{"formula": "Tl2Ag2SiS4", "sg": "Ibam", "xc": "r²SCAN+rVV10", "formation energy per atom [eV atom⁻¹]": -0.5}